{"formula": "Au1 Cu1 O2", "sg": "I4_122, No. 98", "xc": "HISS", "density of states within about 0.4 eV of the Fermi level [states/eV per atom]": 0.026}
{"formula": "Hf2 Se4 Te6 Zr3", "sg": "Cm, No. 8", "xc": "rVV10", "density of states within about 0.4 eV of the Fermi level [states/eV per atom]": 0.286}
{"formula": "Al3 Co1 Sc4", "sg": "P4/mmm, No. 123", "case": "cobalt-site ruthenium, 1 in 4", "xc": "r2SCAN", "density of states within about 0.4 eV of the Fermi level [states/eV per atom]": 0.412, "spin polarisation near the Fermi level [%]": 16.54, "net spin moment of the cell [μB]": 2.183, "largest spin moment on one atom [μB]": 1.460}
{"formula": "Ga1 Ge2 Ni8 Si1 Sr4", "sg": "Pm, No. 6", "xc": "r2SCAN", "density of states within about 0.4 eV of the Fermi level [states/eV per atom]": 0.430, "energy of mixing from Sr2Ni4GaGe and Sr2Ni4SiGe in the P21/m structure [meV/atom]": -0.911}
{"formula": "Al1 Au1 Nb1", "sg": "P6_3/mmc, No. 194", "xc": "PBEsol", "density of states within about 0.4 eV of the Fermi level [states/eV per atom]": 0.711}
{"formula": "Mo4 Nb2 Ta1 W1", "sg": "P2/m, No. 10", "xc": "r²SCAN+SOC", "density of states within about 0.4 eV of the Fermi level [states/eV per atom]": 0.550}
{"formula": "BaPdSiGe2", "sg": "I4mm", "case": "Sn substituting for Ge, 1 in 10", "xc": "r²SCAN+rVV10+SOC", "density of states within about 0.4 eV of the Fermi level [states/eV per atom]": 0.337}
{"formula": "Pt2NiAgCu8", "sg": "P2/m", "case": "neutral Cu vacancy (site 3 of 5), 24-atom cell", "xc": "HSE06", "density of states within about 0.4 eV of the Fermi level [states/eV per atom]": 0.285}